DFT results

According to LAK on r2SCAN geometries, an O atom (bonded to 2 In and 1 Ga; 3.01 Å from the defect) at an O vacancy holding two H (charge 0; as two H on metals; the missing O was bonded to 3 In and 1 Zn; nearest metals In at 1.8 Å, Zn at 2.0 Å, In at 2.2 Å, In at 2.6 Å and Ga at 3.5 Å) in amorphous InGaZnO4 (remark: such values missed their lab check; a learned potential made the glass; includes a lasting rearrangement of the glass) has a NQCC C_Q for ¹⁷O of 5.47 MHz.